DFT results

Crystal	Space group	System	Functional	Mean nearest-neighbour distance [angstrom]	Average of the 12 shortest interatomic distances from the Zr site [angstrom]
ordered Hf0.25Zr0.75Si	Pmma, no. 51	on the lattice of HfTi3Si4	LDA	2.626	2.751